Calculated properties

r2SCAN-D4/SMD//B3LYP-D4 with no outer waters gives the aqueous conversion of [FeF2(OH)(H2O)]⁻ (distorted tetrahedral, quintet) to [FeF2(OH)]⁻ (trigonal planar, quintet) (balancing H2O in the liquid state) (remark: not checked against measurements) a standard Gibbs energy change at 25 °C of -20.3 kJ/mol.
BEEF-vdW on rev-vdW-DF2 geometries predicts that an ordered monolayer of the carboxylic acid C12H24O2 (R-COOH → RCOO* + ½ H2, R = undecyl) on (110) face of bare molybdenum (packing density 4.77 molecules/nm², 1 per supercell) (remark: not checked against measurements; a carboxylate has bent over, and binds through its carbon too) has a reaction energy per molecule (from the uncoated surface and the gas, negative if favourable) of -2.38 eV.
ωB97M-V/C-PCM//B3LYP-D4 gives the aqueous cleavage of the Si-N bond of Si(NH2)-NH at a corner of the cage Si4(NH)6, whose other corners bear H (a cluster model of silicon nitride) by HF (3 further explicit waters, etchant at 1 mol/L, direct path with no adduct) (remark: this method missed its lab check; the change with temperature is unreliable; ωB97M-V's Si-N barriers are far below those from measured etch rates) a log10 of the Eyring rate per bond in s⁻¹ (80 °C, 1 mol/L of etchant) of 7.2.
r2SCAN predicts that amorphous In-Ga-Zn oxide (In:Ga:Zn = 5:1:3) (remark: a learned potential made the glass) has a mean In-O bond length of 2.184 Å, a mean Ga-O bond length of 1.882 Å, a mean Zn-O bond length of 2.014 Å, a mean coordination number of In of 5.53, a mean coordination number of Ga of 4.27 and a mean coordination number of Zn of 4.24.
rev-vdW-DF2 predicts that the bond scission of adsorbed SiF3N(CH3)2 that gives N(CH3)2* and SiF3* on the Si-terminated (111) surface of NiSi2 has a N-Si distance in the transition state (breaking bond) of 1.94 Å, a magnitude of the transition state's imaginary frequency (rigid slab) of 72 cm-1, a net Bader charge on the adsorbate in the transition state of -0.43 e and a zero-point correction to the forward barrier of 0.01 eV.
ωB97M-V//ωB97X-D3(BJ) predicts that the gas-phase dissociative electron attachment e⁻ + Rh(EtCp)(cod) → Rh(EtCp)⁻ + cod (cod: 1,5-cyclooctadiene) (remark: not checked against measurements) has a thermochemical threshold energy at 0 K of 2.95 eV.
PBEsol ΔSCF on r2SCAN+rVV10 geometries gives a Ga atom (bonded to 3 C, and to O of the surface) of intact adsorbed GaMe3 on Ru(0001) with one hcp-bound O atom per four top-layer Ru atoms (2×2 periodicity) (adsorbed at an areal density of 0.99/nm²) (remark: its lab check passed, but had no case like this; its calibration, in a metal, may not carry over; at best metastable, as a reacted form is lower) a core-level Ga 2p3/2 binding energy (from the Fermi level, calibrated to one measured line) of 1115.83 eV.
ωB97X-V gives the gas-phase oxidative addition MoCp(CO)(NO) + HCl → MoHCpCl(CO)(NO) a Hirshfeld charge on the Mo in the first reactant of 0.43 e.
ωB97M-V/C-PCM//B3LYP-D4 gives the aqueous cleavage of the Si-Si bond of Si(OSiH3)(SiH3)(OH)-SiH3 (a cluster model of silicon with oxygen) by water (associative reaction in pure water with 3 more waters included explicitly, alternative to the lowest route found) (remark: this method missed its lab check) a Gibbs energy barrier at 25 °C (largest rise from the reactants or any minimum reached first) of 100.4 kJ/mol.
RPBE-D3//r2SCAN+rVV10 predicts that SiCl4 on the hydroxylated (-111) facet of monoclinic-phase HfO2 bearing both terminal (2.3 nm⁻²) and bridging (2.3 nm⁻²) OH (coverage 0.76 per nm², reacted: split into SiCl3 (on Hf and O) and Cl (on Hf), 1 Si-Cl bond opened) (remark: not checked against measurements; other products may be lower) has a reactive adsorption energy from the gas (negative if exothermic) of -1.87 eV.
r2SCAN gives a Ga atom (bonded to 5 O; 2.66 Å from the defect) at an O vacancy holding one H (charge -1; as H on metal; the missing O was bonded to 1 In, 2 Ga and 1 Zn; nearest metals Ga at 1.3 Å, In at 1.7 Å, Zn at 2.7 Å, Ga at 3.1 Å and Zn at 3.3 Å) in amorphous indium gallium zinc oxide with an atomic ratio of In:Ga:Zn = 2:1:3 (remark: such values missed their lab check; a learned potential made the glass; metals trap two of the electrons, and in HSE06 such forms are almost never as stable as charge +1) a quadrupole coupling C_Q of ⁷¹Ga of 25.2 MHz and a field-gradient asymmetry η of 0.29.
HSE06 on r2SCAN geometries predicts that a Ga atom (bonded to 4 O; 3.50 Å from the defect) at an O vacancy holding one H (charge -1; as H on metal; the missing O was bonded to 3 Ga; nearest metals Ga at 1.6 Å, Ga at 1.9 Å, Ga at 2.4 Å, Ga at 3.2 Å and Ga at 3.5 Å) in amorphous Ga2O3 (a-Ga2O3) (remark: such values missed their lab check; a learned potential made the glass; metals trap two of the electrons, and in HSE06 such forms are almost never as stable as charge +1; the sign means little, as η is near 1) has a quadrupole coupling C_Q of ⁷¹Ga of 12.5 MHz.
PBE0-D3(BJ)//ωB97X-D3(BJ) gives the product complex of the gas-phase oxygen transfer CoCp(CO) + N2O → CoOCp(CO) + N2 (triplet) (remark: not checked against measurements) an enthalpy at 298 K relative to the separated reactants of -95.7 kJ/mol.
LAK with a full core hole on r2SCAN geometries predicts that an O atom (neighbours Zn at 1.92 Å (which has 4 O), Zn at 1.97 Å (4 O), Zn at 1.98 Å (4 O), Zn at 1.99 Å (4 O)) in amorphous indium gallium zinc oxide with an atomic ratio of In:Ga:Zn = 1:1:4 (undefected host, quenched structure no. 2, broadening width 1 eV, energies corrected to reproduce the experimental peak in ZnO) (remark: not checked against measurements; a learned potential made the glass) has a peak cross-section of the O K-edge absorption (1st of 3 peaks) of 1.15 Mb, a peak cross-section of the O K-edge absorption (2nd of 3 peaks) of 0.70 Mb and a peak cross-section of the O K-edge absorption (3rd of 3 peaks) of 0.46 Mb.
r2SCAN+rVV10 predicts that sphalerite-type Al0.75Sc0.25N with 8.33% Zn occupancy of the cation sites and 8.33% O occupancy of the anion sites (fully relaxed, single Al32Sc12Zn4N44O4 SQS) (remark: not checked against measurements) has a lattice constant a of 4.502 Å.
r2SCAN predicts that layered hexagonal (held flat) Al0.67Sc0.33N with B on 16.7% of the cation sites (stress-free, one quasi-random Al24Sc16B8N48 cell) (remark: not checked against measurements) has a lattice constant a of 3.294 Å and a lattice constant c of 4.646 Å.
ωB97M(2) with measured sublimation enthalpies predicts that the reaction 1/2 [RhCl(CO)2]2(g) + 1/3 NH3(g) → Rh(s) + 2 CO(g) + 1/6 N2(g) + HCl(g) (remark: the same calculation in ωB97M-V missed its lab check) has a reaction enthalpy at 298 K of 1.26 eV.
scalar-relativistic r2SCAN predicts that an isolated pair of neutral F and Ca atoms (lowest electronic state found, positive if the Ca end is positive) has a dipole moment (0.9 Å apart) of -1.69 D, a dipole moment (1 Å apart) of -2.42 D, a dipole moment (1.1 Å apart) of -2.28 D, a dipole moment (1.2 Å apart) of -1.68 D, a dipole moment (1.3 Å apart) of -1.00 D and a dipole moment (1.4 Å apart) of -0.34 D.
LAK on r2SCAN geometries gives an O atom (bonded to 2 Ga and 2 Zn; 3.55 Å from the defect) at an O vacancy (charge 0; the missing O was bonded to 1 Ga and 3 Zn; nearest metals Zn at 1.5 Å, Ga at 1.7 Å, Zn at 2.0 Å, Zn at 3.1 Å and Zn at 3.2 Å) in amorphous Ga-Zn-O with Ga:Zn = 1:2 (remark: such values missed their lab check; a learned potential made the glass) a quadrupole coupling C_Q of ¹⁷O of 2.34 MHz.
r2SCAN on r2SCAN+rVV10 geometries predicts that the reaction Ti-O + H2O → Ti-OH + H-O of one molecule with one Ti-O bond in non-crystalline TiO2 (one scissile bond of 1.92 Å selected for a low-lying transition state, with 5 O around the target Ti and 3 Ti around the leaving O, whose other bonds are at 105° and 114° to it) (remark: the same calculation in r2SCAN+rVV10 missed its lab check on reaction energies; a learned potential made the glass; other bonds change too; the search is unsure in glasses with a metal; the attacked bond doesn't fully break) has a reaction energy (from the free gas and the empty glass, negative if favourable) of -0.33 eV.
optB88-vdW//rev-vdW-DF2 gives the formation of MoO2N* and Cl* from MoO2NCl* on the Mo/N-terminated β-Mo2N(001) slab (remark: this method puts whole depositions too far uphill) a reaction energy (each species adsorbed separately) of -0.19 eV.
r2SCAN+rVV10 gives MoO2Cl2 adsorbed on a full inhibitor layer of acetylacetone (enol) (bound by Hacac + OH* → C5H7O2* + H2O; 3.6 per nm²) on amorphous Al2O3 surface bearing 7.2 OH groups per nm² (1.11 nm² supercell) (remark: not checked against measurements; one patch of a glass that a learned potential made; the slab has a lower form) a molecular adsorption energy (negative if bound) of -0.42 eV.
r2SCAN gives cubic CoSi2 (Fm-3m, cubic) (CaF2 prototype, tensile axis ∥ [100], all other σij = 0) (remark: run without spin, though a magnetic state lies lower at the highest stress) a lowest phonon frequency (over a small supercell's wavevectors without the translations, negative if imaginary, at 12.5% tensile strain) of 1.26 THz.
CCSD(T)//ωB97X-D3(BJ) gives the gas-phase dissociative ionization e⁻ + Te(iPr)Cl → TeCl⁺ + iPr + 2 e⁻ (remark: not checked against measurements) a thermochemical threshold energy at 0 K of 10.98 eV.
r2SCAN-D4//ωB97X-D3(BJ) gives the reaction SiHFBrI(g) + e⁻ → SiFBrI⁺(g) + H(g) + 2e⁻ (remark: not checked against measurements) a thermochemical threshold energy at 0 K of 11.43 eV.
LAK on r2SCAN geometries predicts that an In atom (bonded to 6 O; 3.87 Å from the defect) at an O vacancy holding one H (charge -1; as H on metal; the missing O was bonded to 2 In and 1 Ga; nearest metals Ga at 1.5 Å, In at 1.7 Å, In at 2.3 Å, Ga at 3.8 Å and In at 3.9 Å) in amorphous In-Ga-Zn oxide (In:Ga:Zn = 2:1:1) (remark: such values missed their lab check, which had only other elements; a learned potential made the glass; metals trap two of the electrons, and in HSE06 such forms are almost never as stable as charge +1) has a quadrupole coupling C_Q of ¹¹⁵In of 136 MHz.
RPBE predicts that a F dopant on a C site in rock-salt TaC (Fm-3m, cubic) (remark: not checked against measurements) has an isotropic principal value of the elastic dipole (positive if it expands the crystal) of 11.6 eV.
r2SCAN on r2SCAN+rVV10 geometries predicts that V-doped 2H-MoS2 (P63/mmc, 12.5% of Mo sites substituted, 2.3×10²¹ cm⁻³) (layered bulk crystal, periodic neutral dopants, pristine r2SCAN+rVV10 cell, no SOC) (remark: the same calculation in HSE06 missed its lab check) has a calculated change in the band gap on doping (between the host-like band edges) of -0.140 eV.
r2SCAN-D4//PBE0-D3(BJ) gives the gas-phase reaction TaI5 + H2O → TaI4(OH) + HI (remark: not checked against measurements) a reaction enthalpy at 298 K of -17.0 kJ/mol.
HSE06 on r2SCAN geometries predicts that an O atom (bonded to 1 In, 1 Ga and 1 Zn; 3.55 Å from the defect) at interstitial H (charge -1; as H on metal; nearest metals In at 1.8 Å, In at 1.8 Å, Ga at 2.7 Å, Ga at 3.1 Å and In at 3.2 Å) in amorphous InGaZnO4 (a-InGaZnO4) (remark: such values missed their lab check; a learned potential made the glass; usually not the lowest form at this charge) has a quadrupole coupling C_Q of ¹⁷O of 3.75 MHz.
HSE06 on r2SCAN+rVV10 geometries gives wurtzite-type AlN with zinc substituted on 12.5% and zirconium on 12.5% of the cation sites (fully relaxed, single Al36Zn6Zr6N48 SQS) (remark: this method missed its lab check) a calculated band gap (counting any defect levels) of 2.86 eV.
rev-vdW-DF2 gives H2 adsorbed on Ir(111) precovered with 1.2 (EtCp) per nm² (1.61 nm² cell) (remark: this method missed its lab check on clean surfaces) an adsorption energy (negative if bound) of -0.09 eV.